Simulation summary

Co3Rh5Zn4B4 (P1)
functional: DFT-PBEsol
density of electronic states g(E) within roughly 0.4 eV on either side of the Fermi level: 0.571 states/eV per atom
formation energy referenced to the Cmcm phases of Rh2ZnB and Co2ZnB: 31.25 meV atom⁻¹